Calculated properties

Ir$_8$Zn$_4$GaSi$_3$ [No. 139]; r2SCAN; atomic volume 13.2 Å3/atom
(130) CsAlSe$_2$ surface [No. 15]; r2SCAN; surface energy per unit area 0.17 J/m^2
ScWB$_2$ [No. 63]; r2SCAN; atomic volume 11.9 Å3/atom
(10$\bar{1}$4) CaZrP$_2$ surface [No. 166]; PET-MAD, on structures that it relaxed and DFT didn't (remark: on (10−14), O next to Zr, H to P and Zr); activation energy for H$_2$O* dissociation (ML potential energies and geometries) 0.64 eV; MLIP transition-state energy for H$_2$O dissociation on MLIP-relaxed structures -0.05 eV
Rh$_5$InAs$_2$ [No. 55]; HSE06; calculated E$_{gap}$ 0.00 eV
RbNaLiCuTe$_2$ [No. 99]; HSE06+D3; atomic volume 24.9 Å3/atom
TlBi5B10O24 [P21]; r2SCAN with spin-orbit coupling; VBM spin splitting (r2SCAN) 4 meV; r2SCAN k-linear spin-splitting coefficient at the VBM 0.04 eV Å; Rashba contribution to the spin texture at the valence band edge (r2SCAN) 0.00 %; spin splitting at the bottom of the conduction band with the r2SCAN meta-GGA 75 meV; valley splitting Δ$_v$ of the valence band edge at the r²SCAN level 0.000 meV
Ca3SnTe4 [Pm-3m]; HSE06; calculated minimum direct band gap 0.69 eV; calculated band gap with SOC 0.35 eV
ordered In$_{0.25}$Al$_{0.75}$P [No. 31]; DD-RSH-CAM with spin-orbit coupling; calculated E$_{gap}$ 2.60 eV
AlTi$_4$Ge$_2$AsO$_{16}$ [No. 65]; r2SCAN+rVV10; volumetric mass density 4.93 g/cc; formation energy with respect to competing phases 16 meV/atom; crystal binding energy relative to isolated atoms 6.05 eV/atom
Hf$_6$MnOs$_5$ [No. 71], O$_{i}$ defect; r2SCAN; O–host binding energy for a single guest atom 3.18 eV; excess volume of the cell with one added O atom over the pristine cell 9.0 Å^3; change in total magnetic moment of the cell on adding one O atom 1.98 Bohr magnetons
ZrNiSn [P-62m]; r2SCAN; modulus of rigidity 73 GPa; E-modulus 186 GPa [experimental value: ZrNiSn (half-Heusler, F-43m): shear modulus 75.1 GPa (isotropic polycrystal, printed as c44, RUS), Young's modulus 214 GPa (polycrystal, RUS)]
Ca$_2$HfP$_2$Se [No. 164]; rev-vdW-DF2; E$_{form}$ -1.55 eV/atom
Sr$_{12}$Ta$_7$IO$_{32}$ [No. 1]; HSE06; calculated minimum direct band gap 5.08 eV; volumetric mass density 6.05 g/cc
Cd$_3$I$_5$ [No. 156]; r2SCAN+rVV10; atomic volume 36.1 Å3/atom
CsMg6(BF4)F12 [C2/m]; r2SCAN; atomic volume 13.8 Å3/atom
Y$_4$PI$_5$ [No. 12]; r2SCAN+rVV10; elongation of the Wulff shape 2.17; equilibrium morphology flatness 1.32; relative area of the most exposed facet family in the Wulff construction 46 %; average surface energy of the equilibrium crystal shape 0.33 J/m^2; formation energy at a particle size of 5 nm -1.451 eV/atom; Wadell sphericity of the Wulff polyhedron 0.77
(10$\bar{1}$) CsGa$_4$O(OH)$_3$F$_8$ surface [No. 8]; r2SCAN; surface energy per unit area 0.54 J/m^2
Lu$_6$Y$_4$Te$_{15}$ [No. 12]; r2SCAN+D4; E$_{form}$ -1.58 eV/atom
CsCl-type OsSi; r2SCAN; bulk modulus 319 GPa
Y2Si2O7 [C2]; HSE06; calculated E$_{gap}$ 6.40 eV
BaBe$_3$O$_4$ [No. 190]; HSE06; calculated minimum direct band gap 5.97 eV
BeGa2O4 [Pnma], (100) surface; r2SCAN+rVV10; surface energy per unit area 1.88 J/m^2
CaBeO2 [I-42d]; r2SCANh; atomic volume 10.0 Å3/atom
Zn2O(SeO3) [P213]; r2SCAN; E$_{form}$ -1.29 eV/atom
Cd$_3$SF$_4$ [No. 166]; r2SCAN+rVV10; shallow-donor binding energy in the hydrogenic effective-mass approximation 34.9 meV; orbit radius of a donor electron in the hydrogenic model 17.8 Å; effective static dielectric constant seen by a point charge 11.5
PbIn$_{32}$Sn$_8$S$_{31}$ [No. 146]; r2SCAN; atomic volume 27.6 Å3/atom
IrPd$_2$Al$_2$Bi [No. 129], compare: mixture; LDA; V$_{LDA}$ 16.50 Å3/atom; LDA formation energy -0.716 eV/atom
La3MnAlS7 [P63, no. 173]; r2SCAN; net spin moment 0.00 μB per atom
t-HfO$_2$; HSE06; net spin moment 0.00 μB per atom
SiSeS [No. 14]; HSE06; calculated minimum direct band gap 3.72 eV
Cu$_3$S$_2$ [No. 166]; PBEsol; atomic volume 15.1 Å3/atom